* Pt2W (010) (space group #63): r2SCAN work function 5.26 eV
* hexagonal La2O3 (space group P-3m1), (0001) surface: r2SCAN+rVV10 ionization energy 5.73 eV
* tin(II) tetrafluoroborate (space group #12): HSE06 calculated minimum direct band gap 6.70 eV, calculated Eg^SOC 6.26 eV
* Ba11Bi4Te5 (space group #9): r2SCAN+rVV10 shear modulus of elasticity 17 GPa, E-modulus 42 GPa